First-principles data

Q: What does DFT (PBEsol) give for GaAlAsP in Pmm2 ((3+3) SL) (remark: doubtful)?
A: The effective mass of electrons is 0.16 m_e.

Q: What does GFN1-xTB (tight binding) give for 2H-tungsten diselenide?
A: The effective mass of electrons is 0.56 m_e.

Q: What does DFT (PBEsol) give for BaSrO4 in Pmmn ((2+2) SL)?
A: The effective mass of electrons is 0.58 m_e.

Task: estimate the PBEsol+D3(BJ) result for AlGaN2 in P-4m2 ((4+4) SL).
Answer: effective mass of electrons 0.25 m_e

As measured, BaTiO3 (P4mm) has an electron mass of 6.5 m_e (n-type).
Q: What does DFT-LDA give for cubic BaTiO3 in Pm-3m?
A: The effective mass of electrons is 0.57 m_e.

Q: What does DFT (PBE) give for CsRbO2 in Pmmm ((2+2) SL)?
A: The effective mass of electrons is 0.56 m_e.

Q: What does DFT (PBE) give for LaTeCl in Pnma?
A: The effective mass of electrons is 0.54 m_e.

Q: What does DFT (PBEsol) give for SnMgSiGeN4 in Pm ((2+2) SL)?
A: The effective mass of electrons is 0.56 m_e.

Task: estimate the DFT (PBE) result for HfGeZr2O8 in P1 (2 + 2 superlattice).
Answer: effective mass of electrons 1.62 m_e

Task: estimate the optB88-vdW result for SrSeS in Cmmm ((1+1) SL).
Answer: effective mass of electrons 0.71 m_e

Q: What does DFT (PBE) give for Sr2ZrTiO6 in P4/mmm ((2+2) SL)?
A: The effective mass of electrons is 0.65 m_e.

Q: What does optB88-vdW give for Al2VSbO8 in P3m1 (1 + 1 superlattice)?
A: The effective mass of electrons is 0.96 m_e.

Q: What does PBE+D3(BJ) give for Zn2SeTe in P-4m2?
A: The effective mass of electrons is 0.08 m_e.

Q: What does DFT (r2SCAN) give for BaSrMn2O6 in P-3m1 ((2+2) SL) (remark: not the ground state)?
A: The effective mass of electrons is 0.95 m_e.

Q: What does DFT-LDA give for BaPBr in Cc (remark: doubtful: the gap is so narrow that the bands may be inverted)?
A: The effective mass of electrons is 0.26 m_e.

Task: estimate the DFT (r2SCAN) result for SnGe3Te2Se2 in R3m (2 + 2 superlattice).
Answer: effective mass of electrons 0.26 m_e

Q: What does DFT (PBE) give for GeSi2C3 in P63mc?
A: The effective mass of electrons is 0.44 m_e.

Task: estimate the GLLB-SC result for CaPbCl4 in R-3m (1 + 1 superlattice).
Answer: effective mass of electrons 0.88 m_e

Task: estimate the DFT (PBEsol) result for niobium mononitride (NbN) in I41md (remark: doubtful: the gap is so narrow that the bands may be inverted).
Answer: effective mass of electrons 0.47 m_e

Q: What does PW91 give for LaYSc2O6 in P-3m1 ((1+1) SL)?
A: The effective mass of electrons is 0.98 m_e.

Q: What does DFT (PBE) give for Ga3PAsSb in Cm?
A: The effective mass of electrons is 0.04 m_e.

Task: estimate the DFT (PBEsol) result for MgCdSi2As2P2 in C2 ((1+1) SL).
Answer: effective mass of electrons 0.45 m_e

Task: estimate the DFT (PBEsol) result for Ti2Ni2SiGe in R3m ((1+1) SL).
Answer: effective mass of electrons 0.86 m_e

Task: estimate the DFT (PBE) result for Pb2Sn2S2TeSe in Pm (1 + 1 superlattice) (remark: doubtful: the gap is so narrow that the bands may be inverted).
Answer: effective mass of electrons 0.29 m_e

Task: estimate the DFT-LDA result for GaAl2PAs2 in Imm2.
Answer: effective mass of electrons 0.21 m_e

Task: estimate the PBE+D3(BJ) result for WS2 in P63/mmc.
Answer: effective mass of electrons 0.50 m_e

Task: estimate the DFT (PBE) result for Mg3Zn3S4Se2 in R3 ((1+1) SL).
Answer: effective mass of electrons 0.17 m_e

Q: What does DFT (PBEsol) give for Ge2N2O in Cmc21?
A: The effective mass of electrons is 0.33 m_e.

Task: estimate the PBE+D3(BJ) result for rubidium tin bromide (RbSnBr3) in Pm-3m.
Answer: effective mass of electrons 0.08 m_e

Task: estimate the DFT (PBEsol) result for ScAlB2N4 in P3m1 ((3+3) SL).
Answer: effective mass of electrons 1.29 m_e

Q: What does DFT (r2SCAN) give for anti-K2NiF4-type Ca4As2O?
A: The effective mass of electrons is 0.30 m_e.

Q: What does DFT (PBEsol) give for Pb3CdSe2S2 in R-3m ((4+4) SL) (remark: doubtful)?
A: The effective mass of electrons is 0.15 m_e.